When the reaction O-GaMe2* + iPrOH → O-GaMe(OiPr)* + CH4 (co-reactant's ligand exchange; following O-H* + GaMe3 → O-GaMe2* + CH4; the grafted Ga is bonded to one O and one OH of the surface) on (101) surface of α-cristobalite SiO2 with 4.9 Q³ silanols per nm² (lateral cell size 1.63 nm²) is calculated with r2SCAN+rVV10 (remark: this method missed its lab check on barriers), the activation barrier (from the adsorbed state) is 1.16 eV, the transition-state energy (relative to the separated reactants) is 0.12 eV and the reverse barrier (from the adsorbed products) is 1.05 eV.